## monoclinic HfO2, hafnium vacancy paired with interstitial hydrogen, N↑ − N↓ equivalent to 0 μB at q = -1 and 1 μB at q = -2, higher-lying local minimum at q = -2
HSE06 hybrid DFT results
remark: one charge is never the lowest (negative U)
configuration-coordinate difference ΔQ between the q = -1 and q = -2 equilibrium geometries: 6.52 amu^½ Å
maximum ionic displacement between the -1 and -2 charge states: 0.80 Å

## hexagonal La2O3, nitrogen at the oxygen position, N↑ − N↓ equivalent to 1 μB at q = +6 and 0 μB at q = +5, higher-lying local minimum at q = +5
r2SCAN meta-GGA results
remark: it has rearranged away from the named sites; one charge is never the lowest (negative U); an unsure charge correction; one charge would lose its carrier to a band
configuration-coordinate difference ΔQ between the q = +6 and q = +5 equilibrium geometries: 8.15 amu^½ Å
maximum ionic displacement between the +6 and +5 charge states: 0.82 Å

## cubic Y2O3, vanadium at the yttrium position, at the Y site with 6 O neighbors (average distance 2.28 Å), spin moment 1 μB in the +3 charge state and 0 μB in the +2 charge state
r2SCAN meta-GGA results
remark: one charge would lose its carrier to a band
configuration-coordinate difference ΔQ between the q = +3 and q = +2 equilibrium geometries: 3.12 amu^½ Å
maximum ionic displacement between the +3 and +2 charge states: 0.39 Å

## diamond cubic Si (Fd-3m, #227), zinc substitutional paired with interstitial fluorine, M_tot = 1 μ_B at q = 0, M_tot = 0 μ_B at q = -1
DD-r²SCAN results
configuration-coordinate difference ΔQ between the q = 0 and q = -1 equilibrium geometries: 1.61 amu^½ Å
maximum ionic displacement between the 0 and -1 charge states: 0.16 Å